Simulation summary

With rev-vdW-DF2//r²SCAN+rVV10, we obtain for the etch step (*O)3SiF + Cl(g) → (*O)2SiClF + *O• (Cl• breaking the Si-O back bond, from the Si side) on α-cristobalite SiO2(101) with 4.9 F per nm² (1.63 nm² cell) (remark: r2SCAN+rVV10 missed its lab check on barriers; a lower path may exist; semilocal DFT tends to lower or remove radicals' barriers; without the halogen atom's spin-orbit coupling) an E<sub>TS</sub> (relative to separated reactants) of 0.98 eV.